Formula & Space group & Theory & Remark & Result \\
\hline
ScInN2 & P4/mmm & HSE06 & - & calculated band gap 1.55 eV \\
LiAsO3 & R-3c & PBEsol & without LO-TO splitting & highest zone-center phonon 881 cm⁻¹ \\
cubic HfNiGe & F4̄3m & PBEsol & - & elastic constant C44 93.89 GPa; Poisson's ratio (Hill average) 0.260; longitudinal speed of sound in a polycrystal 5.137 km/s; transverse speed of sound in a polycrystal 2.925 km/s; elastic Debye temperature 383.1 K \\
tetragonal ordered Ga₀.₇₅Al₀.₂₅P & P4̄m2 & PBEsol & - & elastic constant C33 133.3 GPa; elastic constant C44 64.99 GPa; Poisson's ratio (Hill average) 0.250; Vickers hardness (empirical estimate) 7.723 GPa; longitudinal speed of sound in a polycrystal 6.440 km/s; transverse speed of sound in a polycrystal 3.717 km/s \\